Simulation summary

HSE predicts that Te on Si's site next to a vacancy of Si in diamond cubic Si in Fd-3m (charge +1, spin 1/2, about Cs symmetry, nucleus: Si with 4 Si at 2.34 to 2.38 Å, 5.94 Å from the atom with the most spin, mean of 2 alike) has a net unpaired spin inside the atomic Voronoi polyhedron of 0.021 electrons, a spin-up minus spin-down s occupation in the atom's PAW sphere of 0.002 electrons and a p contribution to the site's PAW-sphere spin magnetisation of 0.009 electrons. scalar-relativistic r²SCAN gives an isolated pair of neutral Fe and Zr atoms (lowest electronic state found, positive if the Zr end is positive) a net electric dipole at a pair distance of 1.2 Å of 1.37 D, a net electric dipole at a pair distance of 1.3 Å of 1.29 D, a net electric dipole at a pair distance of 1.4 Å of 1.31 D, a net electric dipole at a pair distance of 1.5 Å of 1.42 D, a net electric dipole at a pair distance of 1.6 Å of 1.57 D and a net electric dipole at a pair distance of 1.8 Å of 1.99 D.